crystal, symmetry, method, largest longitudinal piezoelectric stress constant [C/m2], largest longitudinal piezoelectric modulus d [pC/N], largest piezoelectric shear constant d [pC/N], magnitude of the hydrostatic piezoelectric strain constant [pC/N], max. longitudinal piezo voltage constant g [mV m/N], largest electromechanical coupling k_t² [%]
Ca2CuRh3O8, "Cm, No. 8", PBEsol+U, 0.81, 40.9, 69.2, 8.7, 190, 3.4